DFT results

According to DD-PBE0, LuGa2N3 [Imm2, No. 44] (lattice fixed to that of LuAl2N3) has a calculated E_g (direct) of 3.389 eV. According to DFT-PBEsol, Ru2CuAl [P4/mmm, No. 123] (remark: without LO-TO splitting) has an ω_max(Γ) of 351 cm⁻¹.